{"compound": "GeO2 on Ge(001)", "system": "Ge dangling bond (backed by three O) (charge -1; 3.4 Å into the amorphous GeO2 from the interface; nearest its centre are Ge at 0.0 Å, O at 1.9 Å and O at 1.9 Å) in a stack", "method": "PBEsol on HSE06 geometries", "remark": "atoms' shifts narrowly missed their lab check; one small model of the interface", "defect-induced Ge 2p BE shift in the initial-state approximation (one atom, 0.0 Å from the defect center) [eV]": -1.97, "mean defect-induced chemical shift of the oxygen 1s binding energy (initial state, 2 atoms, lower-valued of 2 environments at 1.9 Å from the defect centre) [eV]": -1.36, "initial-state O 1s core-electron binding energy shift (ΔCEBE) induced by the defect on one atom lying 1.9 Å from its centre, the higher in value of 2 classes at that radius [eV]": -1.21, "defect-induced Ge 2p BE shift in the initial-state approximation (one atom, 3.0 Å from the defect center) [eV]": -0.81, "defect-induced Ge 2p BE shift in the initial-state approximation (one atom, 3.1 Å from the defect center) [eV]": -0.85, "defect-induced Ge 2p BE shift in the initial-state approximation (one atom, 3.2 Å from the defect center) [eV]": -0.73}
{"compound": "pseudomorphic Si0.5Ge0.5 on Si(001)", "system": "Ge vacancy (charge 0; 0.7 Å into the Si0.5Ge0.5 from the interface; nearest its centre are Si at 2.0 Å, Ge at 2.0 Å and Si at 2.1 Å) in a stack", "method": "PBEsol on HSE06 geometries", "remark": "atoms' shifts narrowly missed their lab check; one small model of the interface; includes a wider rearrangement of the stack; atoms move off their sites", "mean defect-induced chemical shift of the germanium 2p binding energy (initial state, 2 atoms at 3.6 Å from the defect centre) [eV]": 0.10, "mean defect-induced chemical shift of the silicon 2p binding energy (initial state, 2 atoms at 3.8 Å from the defect centre) [eV]": -0.06, "mean defect-induced chemical shift of the silicon 2p binding energy (initial state, 6 atoms at 3.9 Å from the defect centre) [eV]": -0.06, "defect-induced Si 2p BE shift in the initial-state approximation (one atom, 4.4 Å from the defect center) [eV]": 0.03}